DFT results

- TiCo4Cu in F-43m, cubic, neutral Vac_Cu defect, 24-atom cell, from the pure elements: r2SCAN+rVV10 (remark: doubtful) E_f 2.00 eV
- CaRuPtSi2 in I-4m2, tetragonal, neutral Ca_Pt defect, 25-atom cell: mBEEF electronic DOS in a window of about ±0.4 eV centered on the Fermi energy 0.421 states/eV per atom
- UPO4Cl (001) surface in Cmcm, orthorhombic, 7.0 Å film: PBEsol electron affinity (EA) 4.49 eV
- MgBe2Te3 in Cc, monoclinic: PBEsol volume per atom 25.4 Å³/atom
- wurtzite-stannite MgCu2SiS4, Sb_S defect (site 2 of 3), 1 in 16: LDA (remark: doubtful: the moment doesn't fit the electron count, so bands are partly filled on this k-mesh) computed width of the largest electronic gap close to EF 0.843 eV, computed energy of the lowest unoccupied state relative to the highest occupied state 0.000 eV [measured: undoped MgCu2SiS4 (orthorhombic, Pmn21): band gap = 3.2 eV]
- Cd2Zn2SeTe3 in P-4m2, tetragonal: HSE06 computed width of the largest electronic gap close to EF 1.633 eV, computed energy of the lowest unoccupied state relative to the highest occupied state 1.633 eV
- ordered Ta1.6Nb0.4C in P-1, triclinic: BEEF-vdW electronic DOS in a window of about ±0.4 eV centered on the Fermi energy 0.310 states/eV per atom
- V2WCr3 (100) surface in Cmmm, orthorhombic, 4.1 Å film: PBEsol γ_surf 3.35 J m-2